{"compound": "carbon at an asymmetric Σ75 (3 -4 0)/(2 -11 10) grain boundary with a misorientation of 52.2° in CsCl-type RuAl", "system": "lowest configuration found in the search, areal density 4.5 solute atoms/nm²", "method": "DFT (PBEsol)", "remark": "not checked against measurements; the solute changed the boundary's structure; a lower structure may exist", "mean segregation energy E_seg per solute atom referenced to the lowest-energy site in bulk RuAl (negative = favorable) [eV]": -1.26}